Calculated properties

formula; space group; case; theory; result
Re single atom on suspended monolayer h-BN containing a four-atom vacancy cluster (N + 3 nearest neighbours); -; at the site where it adsorbs; r2SCAN+rVV10; "Bader charge of Re 1.82 e; Hirshfeld moment of Re 2.45 μB; net spin moment 1 μB; shortest Re-N distance 2.02 Å; shortest Re-B distance 2.54 Å"
Cu; Fm-3m; Re on Cu's site at the intrinsic stacking fault on (111); r²SCAN; "Bader charge of Re (on the site nearest the fault plane) 0.02 e; distance from Re to its nearest atom (on the site nearest the fault plane) 2.555 Å; Bader charge of Re (far from the fault) 0.01 e; distance from Re to its nearest atom (far from the fault) 2.558 Å; relaxation volume (far from the fault) 4.4 Å³"
hexagonal ruthenium (Ru); P63/mmc; Re_Ru at the unstable stacking fault along the 1/3[1-100] slip path on (0001); r²SCAN; "Bader charge of Re (on the site nearest the fault plane) 0.32 e; distance from Re to its nearest atom (on the site nearest the fault plane) 2.63 Å; Bader charge of Re (far from the fault) 0.36 e; distance from Re to its nearest atom (far from the fault) 2.635 Å; relaxation volume (far from the fault) 1.1 Å³"